[DFT-r2SCAN] GaMo3O6 in C2/m, #12: ΔEf = -1.77 eV per atom
[r2SCAN+rVV10] SnNbF6 in P-1, #2: ΔEf = -2.89 eV per atom
[DFT-r2SCAN] CaB2SeO6 in P2_1/c, #14, non-spin-polarized: ΔEf = -2.29 eV per atom
[r2SCAN+rVV10] Y2TiS5 in P1, #1, non-spin-polarized: ΔEf = -1.99 eV per atom